| Compound | Space group | System | experiment | Method | Result |
|---|---|---|---|---|---|
| K2CuBiI6 | Fm-3m | - | - | GGA-PBE | lattice constant a 11.88 Å; density 4.411 g/cm³; mean distance to the nearest neighbour 3.139 Å |
| Zr5C2N3 | R-3m | -0.75% equibiaxial strain in (0001) | - | GGA-PBE | lattice constant a 3.262 Å; lattice constant c 40.37 Å; density 6.993 g/cm³; mean distance to the nearest neighbour 2.301 Å; shortest distance from N to its first shell of neighbours 2.286 Å; longest distance from N to its first shell of neighbours 2.345 Å |
| TiVC2 | R-3m | -2% equibiaxial strain in (11-20) | - | GGA-PBE | lattice constant a 2.959 Å; lattice constant c 14.43 Å; density 5.506 g/cm³; mean distance to the nearest neighbour 2.065 Å; shortest distance from C to its first shell of neighbours 2.052 Å; longest distance from C to its first shell of neighbours 2.136 Å |
| delta-AuSn | P63/mmc | at 2 GPa | AuSn (δ, NiAs type, P63/mmc) at ambient pressure: density 11.74 g/cm³; AuSn (δ, P63/mmc) at ambient pressure: a = 4.323, c = 5.517 Å | GGA-PBEsol | lattice constant a 4.302 Å; lattice constant c 5.510 Å; density 11.87 g/cm³; mean distance to the nearest neighbour 2.798 Å; shortest distance from Au to its first shell of neighbours 2.755 Å; longest distance from Au to its first shell of neighbours 2.840 Å |
| NbWS3Se | - | sheet | - | GGA-PBEsol | lattice constant a 3.261 Å; lattice constant b 5.655 Å; mean distance to the nearest neighbour 2.432 Å; height between the outermost atoms 3.268 Å |
| Pb4SiC3 | P3m1 | at 6 gigapascals | - | rev-vdW-DF2 | lattice constant a 3.609 Å; lattice constant c 13.58 Å; density 9.682 g/cm³; mean distance to the nearest neighbour 2.242 Å; shortest distance from C to its first shell of neighbours 1.746 Å; longest distance from C to its first shell of neighbours 2.574 Å |
| NiSi2 | Fm-3m | -2% biaxial strain in the (111) plane | unstrained NiSi2 (cubic, Fm-3m): a = 5.406 Å, density 4.83 g/cm³ (298 K) | GGA-PBE | lattice constant a 5.404 Å; density 4.840 g/cm³; mean distance to the nearest neighbour 2.331 Å; shortest distance from Ni to its first shell of neighbours 2.331 Å; longest distance from Ni to its first shell of neighbours 2.368 Å; strain normal to the (111) plane 1.756 % |
| La2Ru6SiGe3 | P-6m2 | -2.4% equibiaxial strain in (0001) | - | GGA-PBEsol | lattice constant a 5.478 Å; lattice constant c 7.605 Å; density 9.496 g/cm³; mean distance to the nearest neighbour 2.574 Å; shortest distance from La to its first shell of neighbours 3.163 Å; longest distance from La to its first shell of neighbours 3.803 Å |
| CrPdOSe | Pm | -0.8% uniaxial strain parallel to [001] | - | DFT-LDA | lattice constant a 5.137 Å; lattice constant b 3.054 Å; lattice constant c 7.076 Å; density 7.778 g/cm³; mean distance to the nearest neighbour 2.056 Å; shortest distance from Pd to its first shell of neighbours 2.030 Å |
| ErNiGa | Pnma | - | - | GGA-PBE | lattice constant a 6.775 Å; lattice constant b 4.257 Å; lattice constant c 7.320 Å |
| W5Ge3 | P6_3/mcm | +2.25% equibiaxial strain in (0001) | - | GGA-PBEsol | lattice constant a 7.530 Å; lattice constant c 5.059 Å; density 15.20 g/cm³; mean distance to the nearest neighbour 2.572 Å; shortest distance from W to its first shell of neighbours 2.529 Å; longest distance from W to its first shell of neighbours 3.265 Å |
| Sc2Ta2GaAs | F222 | +1.6% equibiaxial strain in (010) | - | GGA-PBE | lattice constant a 5.366 Å; lattice constant b 8.815 Å; lattice constant c 9.463 Å; density 8.851 g/cm³; mean distance to the nearest neighbour 2.755 Å; shortest distance from As to its first shell of neighbours 2.683 Å |
| SnGe2Si | Cm | 25% unlike-species pairs, R3m ordering | - | GGA-PBE | lattice constant a 13.87 Å; lattice constant b 4.193 Å; lattice constant c 7.260 Å; density 4.665 g/cm³; mean distance to the nearest neighbour 2.498 Å |
| BaCoGaF7 | C2 | - | - | PBE+U | lattice constant a 10.93 Å; lattice constant b 9.983 Å; lattice constant c 5.668 Å; β of the conventional cell 117.7 ° |
| NbTa5IrPt | Pmm2 | - | - | r²SCAN | lattice constant a 5.166 Å; lattice constant b 5.166 Å; lattice constant c 5.137 Å; density 16.78 g/cm³; mean distance to the nearest neighbour 2.642 Å; shortest distance from Ta to its first shell of neighbours 2.556 Å |
| CsKSn2Cl6 | P4/mmm | - | - | GGA-PBEsol | lattice constant a 5.488 Å; lattice constant c 11.01 Å; density 3.115 g/cm³; mean distance to the nearest neighbour 2.965 Å |
| BiSbI6 | - | sheet | - | GGA-PBEsol | lattice constant a 7.504 Å; mean distance to the nearest neighbour 3.022 Å; height between the outermost atoms 3.572 Å |
| TiNb2MoC2 | Cm | - | - | GGA-PBEsol | lattice constant a 11.05 Å; lattice constant b 3.064 Å; lattice constant c 5.275 Å; density 7.476 g/cm³; mean distance to the nearest neighbour 2.134 Å; β of the conventional cell 118.4 ° |
| Ta2AsP | Imm2 | - | - | r²SCAN | lattice constant a 3.365 Å; lattice constant b 3.402 Å; lattice constant c 11.58 Å; density 11.72 g/cm³; mean distance to the nearest neighbour 2.551 Å; shortest distance from P to its first shell of neighbours 2.522 Å |
| Ta2NbWO8 | C2/m | +1.2% biaxial strain in the (001) plane | - | GGA-PBE | lattice constant a 10.08 Å; lattice constant b 5.766 Å; lattice constant c 4.907 Å; density 8.930 g/cm³; mean distance to the nearest neighbour 2.022 Å; shortest distance from Nb to its first shell of neighbours 2.040 Å |
| BaAl2HfO6 | I-42m | - | - | r²SCAN | lattice constant a 5.313 Å; lattice constant c 7.564 Å; density 7.246 g/cm³; mean distance to the nearest neighbour 2.013 Å |
| Si2GeO6 | C2 | +1.6% equibiaxial strain in (001) | - | r²SCAN | lattice constant a 8.789 Å; lattice constant b 4.981 Å; lattice constant c 5.465 Å; density 3.121 g/cm³; mean distance to the nearest neighbour 1.631 Å; shortest distance from Ge to its first shell of neighbours 1.736 Å |
| K3Sb2Cl9 | P321 | -1.5% biaxial strain in the (0001) plane | - | r²SCAN | lattice constant a 7.407 Å; lattice constant c 9.311 Å; density 2.551 g/cm³; mean distance to the nearest neighbour 2.723 Å; shortest distance from K to its first shell of neighbours 3.078 Å; longest distance from K to its first shell of neighbours 3.492 Å |
| TiNbAlC | P-3m1 | - | - | GGA-PBE | lattice constant a 3.092 Å; lattice constant c 13.87 Å; density 5.200 g/cm³; mean distance to the nearest neighbour 2.332 Å; shortest distance from Nb to its first shell of neighbours 2.176 Å; longest distance from Nb to its first shell of neighbours 2.176 Å |